Simulation summary

Crystal & Space group & Case & Method & Remark & Result \\
\hline
surface reaction CH$_{3}$CHNCH$_{3}$* → CH$_{3}$CNCH$_{3}$* + H* on the Si-terminated MnP-type RhSi(011) surface (axes b < a < c) & - & - & r²SCAN+rVV10//rev-vdW-DF2 & the same calculation in rev-vdW-DF2 missed its lab check & forward activation barrier from the adsorbed reactant 0.73 eV; saddle-point energy with respect to the gaseous reactant -1.05 eV \\
MoCl$_{5}$* → MoCl$_{4}$* + Cl* on Mo(110) with 5.3 × 10¹⁴ Cl atoms/cm² present beforehand & - & slab cell with a surface area of 1.12 nm² & RPBE//rev-vdW-DF2 & this method puts whole depositions too far uphill; the layer rearranges into a higher form than its reference, and a lower one may exist; it may split as it lands & reaction energy for separately adsorbed reactants and products -0.95 eV \\
Cl on Se's site in free-standing monolayer SnSe (puckered) & - & - & r²SCAN+rVV10 & depends on the cell's size; a lower bound, as the guest's own compounds aren't counted; not checked against measurements & neutral defect formation energy (Sn-rich, Cl from Cl$_{2}$ gas) -0.51 eV; neutral defect formation energy (Se-rich, Cl from Cl$_{2}$ gas) 0.14 eV \\
cubic RhAl & Pm$\bar{3}$m, no. 221 & N bound to the Rh vacancy, nitrogen with 4 Al and 1 Rh in its coordination shell & r²SCAN & - & lowest of the three local vibrational mode energies of N (host atoms fixed) 62 meV; N LVM energy (middle of 3 modes, fixed host) 68 meV; energy of the highest of the three local vibrational modes of N in a frozen host lattice 68 meV \\